First-principles data

According to HSE06@PBE, the (11-20) surface of GaAlN2 (P3m1) (4.7 Å film) has a calculated energy gap of 2.8 eV.
Experiment gives bulk ZnTiO3 (R-3) a band gap of 3.1 eV. At the LDA level, an ilmenite-type zinc metatitanate(0001) slab (#148) (slab thickness = 9.2 Å) shows a calculated energy gap of 3.2 eV.
According to HSE06@PBE, the (010) surface of LaSbO4 (Pbcn) (12.9 Å film) has a calculated energy gap of 4.4 eV.
According to PBE+D3(BJ), the (100) surface of In3Ga2As4Sb (Imm2) (6.4 Å film) (remark: doubtful: the gap is so narrow that the bands may be crossed or inverted) has a calculated energy gap of 0.1 eV.
At the PBEsol0 level, the (100) facet of Li3PS4 (lithium thiophosphate) (#121) (slab thickness = 8.3 Å) shows a calculated energy gap of 3.8 eV.
According to r²SCAN+D3(BJ), Hf2S2TeSe (#2) has a calculated energy gap of 0.6 eV.
According to HSE06, the (010) surface of SnGe3Te4 (Cm) (8.4 Å film) has a calculated energy gap of 0.8 eV.
At the rVV10 level, Sn2MgGe3O6 (#25) shows a calculated energy gap of 1.2 eV.